Within SevenNet-0 (machine-learned potential), rhombohedral CdSnF4 [R-3m] is found to have an energy of formation of -2.18 eV/atom.

Within DFT-PBE, Cd2ZnS2Se [P3m1] (+3.6% uniaxial strain along [11-20], other dimensions held) is found to have an energy relative to the unstrained cell of 7.587 meV/atom and a uniaxial stress, positive in tension of 2.876 GPa.